Calculated properties

Q: What does HSE06-D3(BJ)//r2SCAN+rVV10 give for the reaction Zr(NEtMe)4 → Zr(NEtMe)3* + NEtMe* (dissociative adsorption) on bare Si(100)-p(2×2) with asymmetric dimers (cell area 1.18 nm²) (remark: r2SCAN+rVV10 missed its lab check on barriers; a higher saddle may lie on the way; crowded by its periodic images; the saddle covers only a later part of the step)?
A: The E_a (from the adsorbed state) is 1.32 eV and the E_TS relative to the separated reactants is -3.12 eV.

Q: What does r2SCAN+rVV10 give for the reaction CH3* + H* → CH4(g) (recombinative desorption) at two bonded surface atoms (B-CH3 and N-H) on otherwise uncovered (101̄0) surface of GaN (1.32 nm² supercell) (remark: this method missed its lab check on barriers)?
A: The E_a is 2.14 eV and the backward barrier from the adsorbed products is 1.89 eV.

Q: What does RPBE//r2SCAN+rVV10 give for the etch step (*C)3Si• + HCl(g) → (*C)3SiCl + H(g) (the dangling bond taking Cl from HCl) on 4H-SiC(0001):H (1 H per top Si) (cell area 0.98 nm²) (remark: r2SCAN+rVV10 missed its lab check on barriers; on the hexagonally stacked one of this polytype's two terraces; semilocal DFT tends to lower or remove radicals' barriers)?
A: The energy barrier from the adsorbed reactants to the transition state is 0.61 eV, the barrier height relative to the separated reactants is 0.64 eV, the backward barrier from the surface-bound products is 0.41 eV and the largest forward energy span between any two states of the reaction profile, including desorption is 0.64 eV.

Q: What does HSE06-D3(BJ)//r2SCAN+rVV10 with a ωB97M-V cluster correction give for the etch step (*O)3SiF + H2O(g) → (*O)2SiF(OH) + *OH (H2O breaking the Si-O back bond; biaxially strained by +2%) on α-cristobalite SiO₂ cut along the (101) plane and hydroxylated to 4.9 Q³ Si–OH groups per nm² (cell area 1.70 nm²) (remark: r2SCAN+rVV10 missed its lab check on barriers; a higher saddle may lie on the way)?
A: The energy barrier from the adsorbed reactants to the transition state is 1.76 eV, the barrier height relative to the separated reactants is 1.09 eV and the energy barrier for the reverse reaction is 0.77 eV.

Task: estimate the r2SCAN+rVV10 result for the reaction F* + H* → HF(g) (recombinative desorption) at facing atoms of two dimer rows (Ge-F and Ge-H) on otherwise clean Ge(001)-2×1 (2.56 nm² cell) (remark: this method missed its lab check on barriers).
Answer: E_a 1.79 eV and backward barrier from the adsorbed products 0.79 eV

Q: What does rev-vdW-DF2//r2SCAN+rVV10 give for the reaction O-H* + ZnEt2 → O-ZnEt* + C2H6 (first ligand exchange) on chlorinated α-Al₂O₃(0001), with 5.1 terminal Cl and 5.1 bridging OH per nm² (1.37 nm² supercell) (remark: r2SCAN+rVV10 missed its lab check on barriers; a lower path may exist)?
A: The activation barrier from the adsorbed state is 0.73 eV, the transition state energy with respect to the isolated reactants is 0.48 eV, the reverse barrier relative to an intermediate state is 2.40 eV and the maximum uphill energy along the full pathway through desorption, from any state to any later one is 0.73 eV.

Q: What does rev-vdW-DF2 on r2SCAN+rVV10 geometries give for the reaction Si-O + H2 → Si-H + H-O of one molecule with one Si-O bond in MgSiO₃ (amorphous) (on average for 3 bonds taken as representative) (remark: barely checked against measurements; a learned potential made the glass; probably about 0.2 eV too low, to judge by coupled cluster on molecules; the search is unsure in glasses with a metal; at some sites a higher saddle may lie on the way; at some sites it includes the molecule's move from another atom, where it may react more easily)?
A: The ΔE‡ relative to the molecule's lowest minimum beside the bond is 1.98 eV.

Q: What does ωB97M-V//r2SCAN+rVV10 give for the reaction Ga(CH3)3(g) → Ga(CH3)2* + CH3* (dissociative adsorption; Ga(CH3)2 goes to the N atom and CH3 to the Ga atom) at two bonded surface atoms (bare Ga and bare N) on adsorbate-free GaN(101̄0) with one Sc incorporated in the top layer at the closest like site not bonded to the reaction center (1.32 nm² supercell) (remark: r2SCAN+rVV10 missed its lab check on barriers)?
A: The activation barrier from the adsorbed state is 0.09 eV, the transition state energy with respect to the isolated reactants is -2.03 eV and the activation energy for the back reaction is 0.63 eV.

Task: estimate the RPBE//r2SCAN+rVV10 result for the etch step CHF3(g) → CHF2 (on 1 O and 1 Ru) + F (on 1 Ru) (CHF3 breaking its C-F bond) on clean RuO₂(110) (1.18 nm² supercell) (remark: not checked against measurements; its electronic state is in doubt; r2SCAN+rVV10's magnetism here may be an artefact).
Answer: intrinsic activation energy (relative to the adsorbed reactant) 1.66 eV, TS energy relative to separated reactants 1.84 eV, energy barrier for the back reaction 2.64 eV and overall barrier height, max(E_j − E_i) for state j after state i 1.84 eV

Task: estimate the rev-vdW-DF2//r2SCAN+rVV10 result for the reaction F* + BF2* → BF3 (ligand's removal by a reducing agent's fragment; following BF3 → BF2* + F*; the grafted B is bonded to two Co of the surface) on bare Co(0001) (0.84 nm² cell) (remark: not checked against measurements).
Answer: E_a 0.41 eV and backward barrier from the adsorbed products 0.86 eV

Task: estimate the rev-vdW-DF2//r2SCAN+rVV10 result for the reaction O-H* + O-TiCl3* → (O)2TiCl2* + HCl (later ligand exchange; following O-H* + TiCl4 → O-TiCl3* + HCl; the grafted Ti is bonded to one O and two OH of the surface) on hydroxylated hexagonal La₂O₃(0001) with a surface OH concentration of 10.0 × 10¹⁴ cm⁻² (1.20 nm² supercell) (remark: r2SCAN+rVV10 missed its lab check on barriers; no saddle was found).
Answer: E_a 1.28 eV

Q: What does HSE06-D3(BJ)//r2SCAN+rVV10 give for the reaction NH3(g) + CH3* → NH2* + CH4(g) (exchange with a surface group; the molecule's H atom bonds to the surface group's C atom, and the rest of the molecule stays on the surface) at a surface Al atom next to Ga on otherwise H-covered GaN(0001) (H on three top atoms in four, a neighbouring Ga bears H, 1.05 nm² cell) (remark: not checked against measurements)?
A: The activation barrier from the adsorbed state is 1.28 eV, the transition state energy with respect to the isolated reactants is -0.71 eV and the backward barrier from the adsorbed products is 0.66 eV.

Task: estimate the HSE06-D3(BJ)//r2SCAN+rVV10 with a CCSD(T) cluster correction result for the etch step (*N)2(*NH)Sn(NH2) + HF(g) → (*N)2(*NH)SnF + NH3(g) (HF replacing NH2; Sn in place of the reacting Si atom) on β-Si₃N₄(0001) (NH₂: 6.0 nm⁻², NH: 6.0 nm⁻²) (cell area 1.50 nm²) (remark: r2SCAN+rVV10 missed its lab check on barriers).
Answer: energy barrier from the adsorbed reactants to the transition state 0.36 eV, barrier height relative to the separated reactants -0.34 eV and backward barrier from the surface-bound products 0.40 eV

Task: estimate the r2SCAN+rVV10 result for the etch step *NH2 + *NH → *N + NH3(g) (NH3 forming from NH2 and a neighbouring NH; once the site has reacted with 3 HBr) on clean TiN(100) (1.16 nm² supercell) (remark: not checked against measurements; a higher saddle may lie on the way; the initial surface may have a lower form; the reference surface relaxed to a lower form; the saddle covers only a later part of the step).
Answer: E_a 0.53 eV

Task: estimate the r2SCAN+rVV10 result for the reaction OH* + AcOH → OAc* + H2O (surface group's replacement) on a-InGaZnO₄ surface with an areal OH density of 6.9 × 10¹⁴ cm⁻² (cell area 1.16 nm²) (remark: not checked against measurements; one patch of a glass that a learned potential made).
Answer: E_a (from the adsorbed state) 0.02 eV, E_TS relative to the separated reactants -1.40 eV, backward activation energy from the adsorbed product complex 0.01 eV and maximum rise in energy from any state to a later one on the full reaction and desorption profile 0.85 eV

Task: estimate the rev-vdW-DF2//r2SCAN+rVV10 result for the ligand transfer F* + B(CH3)3 → CH3* + BF(CH3)2, which hands CH3 to the added Al atom (originally bonded to 5 F) on α-AlF3(01-12) with one added AlF3 unit (1.92 nm² cell) (remark: r2SCAN+rVV10 missed its lab check on barriers; a higher saddle may lie on the way; the saddle covers only a later part of the step).
Answer: intrinsic activation energy (relative to the adsorbed reactant) 1.14 eV, TS energy relative to separated reactants 0.60 eV and effective activation energy E_a,eff (largest uphill climb from any state to a later one, desorption included) 1.14 eV

Q: What does RPBE//r2SCAN+rVV10 give for the etch step *Zn + *SH + HBr(g) → *Zn-Br + H2S(g) (HBr turning SH into H2S; once the site has reacted with 1 HBr) on bare zinc-blende ZnS(110) (1.22 nm² cell) (remark: not checked against measurements; a higher saddle may lie on the way; a lower path may exist; the barrier may be largely the molecule's release from another site; the saddle may be that of another motion)?
A: The intrinsic activation energy (relative to the adsorbed reactant) is 0.72 eV, the TS energy relative to separated reactants is 0.63 eV, the backward barrier from the adsorbed product state is 1.27 eV and the effective activation energy E_a,eff (largest uphill climb from any state to a later one, desorption included) is 0.72 eV.

Task: estimate the r2SCAN+rVV10 result for the ligand transfer F* + TiCl4 → Cl* + TiFCl3, which hands Cl to a top Cd atom (originally bonded to 7 F) on CdF2(111) (1.50 nm² cell) (remark: this method missed its lab check on barriers; a higher saddle may lie on the way).
Answer: intrinsic activation energy (relative to the adsorbed reactant) 0.56 eV, TS energy relative to separated reactants -1.11 eV and backward barrier from the adsorbed product state 1.08 eV

Q: What does RPBE//r2SCAN+rVV10 give for the reaction Si3H8(g) → SiH(SiH3)2* + H* (dissociative adsorption; SiH(SiH3)2 goes to the Ge atom and H to the Sn atom) at the two atoms of one dimer (bare Ge and bare Sn) on otherwise H-covered Ge(001) with a (2×1) reconstruction (2.56 nm² supercell) (remark: r2SCAN+rVV10 missed its lab check on barriers; a lower path may exist)?
A: The activation barrier from the adsorbed state is 0.73 eV, the transition state energy with respect to the isolated reactants is 1.15 eV, the activation energy for the back reaction is 1.43 eV and the overall kinetic barrier (largest cumulative energy climb between any state and a later one) is 1.15 eV.

Q: What does rev-vdW-DF2//r2SCAN+rVV10 give for the ligand transfer F* + TiCl4 → Cl* + TiFCl3, which hands Cl to a top Sc atom (originally bonded to 6 F) on ScF₃ (100) facet at its site of sixfold coordination (1.62 nm² supercell) (remark: r2SCAN+rVV10 missed its lab check on barriers; a higher saddle may lie on the way; a lower path may exist)?
A: The intrinsic activation energy (relative to the adsorbed reactant) is 0.63 eV, the TS energy relative to separated reactants is -0.60 eV and the backward barrier from the adsorbed product state is 0.03 eV.

Q: What does rev-vdW-DF2//r2SCAN+rVV10 give for the reaction CH3* + H* → CH4(g) (recombinative desorption) at two top atoms that face each other across a trough (Ga-CH3 and As-H) on otherwise clean GaAs(110) (1.35 nm² cell) (remark: r2SCAN+rVV10 missed its lab check on barriers)?
A: The E_a is 1.06 eV and the backward barrier from the adsorbed products is 1.87 eV.

Task: estimate the r2SCAN+rVV10 result for the ligand transfer F* + Sn(acac)2 → acac* + SnF(acac), which hands acac to a top Sn atom (originally bonded to 5 O and 1 F) on fluorinated rutile SnO₂(110) slab with 9.3 surface F per nm² (1.29 nm² supercell) (remark: this method missed its lab check on barriers; a higher saddle may lie on the way; a lower path may exist; a structure isn't fully relaxed; crowded by its periodic images; its electronic state is in doubt; sensitive to the slab's thickness; the saddle may be that of another motion).
Answer: intrinsic activation energy (relative to the adsorbed reactant) 3.04 eV, TS energy relative to separated reactants -0.75 eV and backward barrier from the adsorbed product state 0.64 eV

Q: What does r2SCAN+rVV10 give for the ligand transfer Cl* + SiI(CH3)3 → I* + SiCl(CH3)3, which hands I to a top Hf atom (originally bonded to 4 O and 3 Cl) on chlorinated monoclinic HfO2(-111), with 9.2 Cl per nm² (1.31 nm² cell) (remark: this method missed its lab check on barriers; a lower path may exist; includes the strain of a crowded layer)?
A: The intrinsic activation energy (relative to the adsorbed reactant) is 2.11 eV and the TS energy relative to separated reactants is 1.69 eV.

Q: What does HSE06-D3(BJ)//r2SCAN+rVV10 give for the reaction O-H* + In(EtCp) → O-In* + EtCpH (first ligand exchange) on hydroxylated In₂O₃ (bixbyite) (111), 3.4 bridging OH/nm^2 (1.78 nm² supercell) (remark: r2SCAN+rVV10 missed its lab check on barriers; a higher saddle may lie on the way; its electronic state is in doubt)?
A: The activation barrier from the adsorbed state is 1.09 eV, the transition state energy with respect to the isolated reactants is -0.33 eV, the backward barrier from the adsorbed products is 0.22 eV and the maximum uphill energy along the full pathway through desorption, from any state to any later one is 1.75 eV.